When Ga1 Pd4 Y5 (P4/mmm) is calculated with r²SCAN, the density of states N(E) averaged over approximately E_F ± 0.4 eV is 0.549 states/eV per atom. We ran MS0 on In8 N5 P3 (Pm) and found that its density of states N(E) averaged over approximately E_F ± 0.4 eV is 0.065 states/eV per atom. When a neutral H interstitial in TiTaAl4 (Cmcm) (36-atom cell) is calculated with r²SCAN, the density of states N(E) averaged over approximately E_F ± 0.4 eV is 0.415 states/eV per atom. When Mg1 Pd4 Ti2 Zn1 (R-3m) is calculated with PBEsol, the density of states N(E) averaged over approximately E_F ± 0.4 eV is 0.829 states/eV per atom. When V_Al[0] (site 1 of 3) in Al4 Au1 Pt3 Y2 (P-4m2) (supercell of 30 atoms) is calculated with r²SCAN+rVV10, the density of states N(E) averaged over approximately E_F ± 0.4 eV is 0.534 states/eV per atom. We ran r²SCAN+SOC on Sn_Bi in Bi1 Co1 La3 (I4/mcm) (1 of 6 replaced) and found that its density of states N(E) averaged over approximately E_F ± 0.4 eV is 0.634 states/eV per atom. We ran PBEsol on Ba1 La1 Zn4 (P6/mmm) and found that its density of states N(E) averaged over approximately E_F ± 0.4 eV is 0.766 states/eV per atom, its Voigt–Reuss–Hill shear modulus is 12.92 GPa, its E_VRH is 35.07 GPa, its elastic tensor component C11 is 78.75 GPa, its elastic tensor component C12 is 40.90 GPa and its elastic tensor component C13 is 21.40 GPa. We ran HSE03 on Al1 Sc4 Zn3 (R-3m) and found that its density of states N(E) averaged over approximately E_F ± 0.4 eV is 0.553 states/eV per atom.